[revPBE] Ti3Sn in Pm-3m: enthalpy of formation = -0.2 eV per atom
[DFT (PBEsol)] Fe7Pt8Ni in Cmmm, orthorhombic, at 8 GPa: d_max from Pt to its first coordination shell = 2.667 Å, relative volume change = -3.124 %
[PET-OMat-S (machine-learned potential)] HfNbN2 in P-6m2, hexagonal: elastic constant C44 = 156.7 GPa, Poisson's ratio ν_H in the Hill approximation = 0.232, longitudinal sound velocity v_l (polycrystalline) = 6.910 km/s, transverse wave speed c_T in a polycrystalline solid = 4.081 km/s, Debye temperature from elastic constants = 596.8 K
[r2SCAN meta-GGA] Ba2ZrTiO6 in P4/mmm, at 8 GPa: electron band mass = 0.63 m0
[r²SCAN+D3(BJ)-ATM] HfTi2VO8 in Pm, monoclinic, uniaxial strain ε = +0.8% along [100]: magnetic moment = 0.1 μB per atom
[PBE+D3(BJ)] GaTe (gallium(II) telluride), 2D sheet: electron affinity (EA) = 3.8 eV
[LAK] face-centered cubic cobalt: Debye temperature from elastic constants = 490.5 K [measured: Debye temperature = 410 K (cubic)]
[MACE-MPA-0 (machine-learned potential)] CuZn3O4 in P3m1, trigonal: average volume per atom = 12 Å³ per atom
[DFT (PBEsol)] LaSn2NbO6 in P4/mmm, tetragonal: average volume per atom = 16 Å³ per atom
[GFN1-xTB (tight binding)] In3GaAlN5 in R3m, rhombohedral: B_0 = 84 GPa
[MACE-MPA-0 (machine-learned potential)] MoNbN2 in I41/amd, tetragonal: average volume per atom = 11 Å³ per atom
[MACE-MPA-0 (machine-learned potential)] Ta3Nb4WC4 in P3m1, trigonal: B_0 = 275 GPa
[DFT-LDA] Fe2PdNi9 in Cmmm, orthorhombic: computed band gap = 0.0 eV
[r2SCAN meta-GGA] MgPbO2 in P4/nmm, tetragonal: directionally averaged hole effective mass (harmonic mean) = 1.093 m0
[MACE-MPA-0+D3(BJ) (machine-learned potential)] LaLuS3 in P21/m, monoclinic: enthalpy of formation = -2.2 eV per atom
[rev-vdW-DF2] Pb2SeCTe5 in P3m1, trigonal: computed band gap = 0.0 eV